Computed values

compound & space group & case & method & remark & result \\
\hline
RaMg2S3 & Immm, orthorhombic & (010) surface, 13.0 Å film & HISS & - & electron affinity 2.2 eV \\
BaPt4Si4 & - & (100)-oriented slab, about 13 Å thick (on the ordered crystal's own axes), with Ir for the outermost Pt & HSE06 & - & calculated Eg 0.0 eV \\
Hf5TiN5 & C2/m & - & PET-OMAD-S (machine-learned potential) & - & bulk elastic modulus 226 GPa \\
Y2Sc2GaN5 & R-3m, rhombohedral & neutral scandium self-interstitial, 30-atom cell, from the pure elements & MACE-MPA-0 (machine-learned potential) & doubtful: the cell, or its vacuum, may be too small for this result & defect formation energy 1.1 eV \\
Au4InBiSb2 & I4/mmm, tetragonal & substitutional lead impurity at the bismuth site, 1 in 4 & GGA-PBEsol & - & ΔE_sub 0.0 eV \\
Cu4MoW3O14 & P1, triclinic & - & r2SCAN+rVV10 & doubtful: it includes the strain energy of another functional's geometry & mixing enthalpy with respect to P-1 Cu2Mo2O7 and P-1 Cu2W2O7 -2.826 meV per atom \\
La2Pt4ZnGa3 & P-4m2, tetragonal & neutral gallium vacancy defect (5-fold site), 30-atom cell, from the pure elements & r²SCAN & - & defect formation energy 2.0 eV \\
Hf2ZrSe6 & - & neutral selenium vacancy defect (next to 2 Hf and 1 Zr) in a sheet, 27-atom cell & HSE06 & - & calculated largest Eg near the Fermi energy 1.491 eV \\
Ni4InSn6 & I-42m, tetragonal & - & PET-OMat-S (machine-learned potential) & - & ΔEf -0.1 eV/atom \\
LaRh6Se8 & R-3 & neutral Se-on-Rh antisite, 30-atom cell & optB88-vdW & - & density of states within about 0.4 eV of the Fermi energy 0.476 states/eV per atom \\
Ba3Fe2SnO9 & P4/mmm, tetragonal & - & PBEsol+DMFT & - & maximum long-time d-shell magnetic moment in the paramagnetic phase 3.848 μ_B; maximum short-time (τ = 0) d-shell moment 3.998 μ_B \\
Ge3SeTe2 & P3m1, trigonal & - & LDA & doubtful & average ε∞ 31.33; directionally averaged long-wavelength refractive index 5.597 \\
fluorite-type NiSi2 & - & substitutional rhodium impurity at the nickel site, 1 in 8 & rMS-RPBEl & - & density of states within about 0.4 eV of the Fermi energy 0.267 states/eV per atom \\
LuAgSn & P63mc & (11-20) surface, 9.2 Å film & optB88-vdW & doubtful: it includes the strain energy of another functional's geometry & surface energy γ 1.1 J/m² \\
CaMgSb2 & Pmmn & (100) surface, 10.9 Å film & r²SCAN & - & ⟨dNN⟩ 2.965 Å; height difference between the highest and lowest nuclei in the film 9.160 Å; minimum atomic pair distance r_min 2.702 Å \\
Rh5Ge2Si & Pbam, orthorhombic & (100) surface, 13.4 Å film & rev-vdW-DF2 & - & density of states within about 0.2 eV of the Fermi energy 0.667 states/eV per atom \\
Ir4Ni5 & I4/mmm, tetragonal & - & r²SCAN & - & average volume per atom 12 Å³ per atom \\
MgNi3 & P63/mmc, hexagonal & (0001) surface, 4.1 Å film & PBEsol+DMFT & - & maximum long-time d-shell magnetic moment in the paramagnetic phase 0.367 μ_B; maximum short-time (τ = 0) d-shell moment 0.985 μ_B; mass enhancement m*/m 2.631 \\
In2GaP2Sb & Imm2, orthorhombic & (010) surface, 18.8 Å film & mBEEF & - & electron affinity 4.0 eV \\
Cu3Nb2O8 & P-1 & Ru substituting for Cu (site 1 of 2), 1 in 6 & r²SCAN & not the ground state & a-axis length 5.239 Å; b-axis lattice constant 5.729 Å; c 5.834 Å; mean distance between the dopant and its 4 nearest neighbours 1.994 Å; volume change per atom -3.646 % \\
TiNbO4 & I41md, tetragonal & - & GGA-PBEsol & without LO-TO splitting & top zone-centre optical mode 674 1/cm \\
Mo2V2S3Te5 & P3m1, trigonal & substitutional antimony impurity at the molybdenum site (site 1 of 2), 1 in 6 & PBEsol+DMFT & - & maximum long-time d-shell magnetic moment in the paramagnetic phase 0.808 μ_B; maximum short-time (τ = 0) d-shell moment 2.030 μ_B \\
C40 CrSi2 & P6222 & Sn substituting for Cr, 1 in 9 & BLYP & doubtful: it includes the strain energy of another functional's geometry & ΔE_sub 7.0 eV \\
Ga3P2As & C222 & neutral P vacancy (site 2 of 3), 24-atom cell, from the pure elements & LDA & doubtful: it includes the strain energy of another functional's geometry & defect formation energy 3.4 eV \\
CaPtH4 & Immm, orthorhombic & (100) surface, 9.6 Å film & r²SCAN & - & ionization potential (IP) 5.3 eV \\
LaY3As4 & Cmmm, orthorhombic & neutral antisite lanthanum on the yttrium sublattice (site 1 of 2), 32-atom cell, from the pure elements & LDA & doubtful: it includes the strain energy of another functional's geometry & defect formation energy 0.2 eV \\
Zr2AgS4 & I41/amd & - & AM05 & - & density of states within about 0.4 eV of the Fermi energy 0.385 states/eV per atom \\
Zr2Ni2Sb & - & (100)-oriented slab, about 10 Å thick (on the ordered crystal's own axes), with Co for the outermost Ni & r²SCAN & - & work function 3.5 eV \\
Sb2Se2Te & R-3m, rhombohedral & substitutional arsenic impurity at the antimony site, 1 in 14 & LDA & - & calculated largest Eg near the Fermi energy 0.467 eV; calculated gap between the highest occupied and lowest unoccupied levels 0.467 eV \\
ordered Sn0.0625Si0.9375 & P3m1, trigonal & neutral silicon vacancy defect (site 8 of 15), 64-atom cell & HSE06 & - & density of states within about 0.4 eV of the Fermi energy 0.062 states/eV per atom \\
AuCu5Ga2 & I4/mmm, tetragonal & neutral antisite gold on the gallium sublattice, 32-atom cell & r²SCAN & - & average outward movement of the atoms coordinating the defect site 0.047 Å; maximum displacement of a host atom from its unrelaxed position 0.066 Å \\
La8Si5As & I-4, tetragonal & neutral interstitial boron atom, 28-atom cell & GGA-PBEsol & - & density of states within about 0.4 eV of the Fermi energy 0.669 states/eV per atom \\